Simulation summary

When the Cu2Se3Si(100) surface [Imm2] (film 11.7 angstroms in thickness) is calculated with PET-MAD-S 1.6 (machine-learned potential), the surface energy is 0.23 J m⁻².
We ran HSE06 hybrid DFT on the Al4Ir2LaPd(10-10) surface [R-3m] (film 4.9 angstroms in thickness) (remark: doubtful: it includes the strain energy of another functional's geometry) and found that its surface energy is 1.48 J m⁻².
We ran HISS on the Ca3Ge4Zn2(010) surface [C2/m] (film 4.2 angstroms in thickness) (remark: doubtful: it includes the strain energy of another functional's geometry) and found that its surface energy is 0.92 J m⁻².
We ran PET-OMAD-S (machine-learned potential) on the (111) surface of Hf2Rh6C [Fm-3m] (9.2 Å film) and found that its surface energy is 2.17 J m⁻².
We ran r2SCAN+SOC on the MgRhSb(110) surface [F-43m] (film 13.1 angstroms in thickness) (remark: doubtful: it includes the strain energy of another functional's geometry) and found that its surface energy is 1.02 J m⁻².
When the Cu5NiRu2(11-20) surface [P3m1] (film 5.1 angstroms in thickness) is calculated with r2SCAN meta-GGA, the surface energy is 2.17 J m⁻².
We ran BEEF-vdW on the Ag4AuIn(100) surface [Cmmm] (film 8.2 angstroms in thickness) (remark: doubtful: it includes the strain energy of another functional's geometry) and found that its surface energy is 0.74 J m⁻².
When the AlCs6Sb3(010) surface [P21/m] (film 12.9 angstroms in thickness) is calculated with r2SCAN meta-GGA, the surface energy is 0.26 J m⁻².
When the Mo2TaW(010) surface [Immm] (film 6.7 angstroms in thickness) is calculated with EAM (force field), the surface energy is 2.28 J m⁻².
We ran DFT (PBEsol) on the AlFeMn(100) surface [P4/nmm] (film 4.2 angstroms in thickness) and found that its surface energy is 2.71 J m⁻².
We ran DFT (PBEsol) on the HgS3Sn2(100) surface [I4/mmm] (film 3.9 angstroms in thickness) and found that its surface energy is 0.27 J m⁻².
When the Li2Na2NpO5(010) surface [Cm] (film 9.0 angstroms in thickness) is calculated with r2SCAN meta-GGA (remark: doubtful: it includes the strain energy of another functional's geometry), the surface energy is 0.58 J m⁻².
When the AgAl2V(110) surface [P4/mmm] (film 3.9 angstroms in thickness) is calculated with r2SCAN meta-GGA, the surface energy is 1.52 J m⁻².
When the AlNZr2(11-20) surface [R-3m] (film 4.8 angstroms in thickness) is calculated with r2SCAN+rVV10, the surface energy is 2.07 J m⁻².
We ran PET-OMat-S (machine-learned potential) on the Au2BaLaSn2(11-20) surface [P-3m1] (film 9.6 angstroms in thickness) and found that its surface energy is 0.67 J m⁻².
We ran DFT (PBEsol) on the (0001) surface of TaCo2Ni [R-3m] (18.5 Å film) and found that its surface energy is 3.17 J m⁻².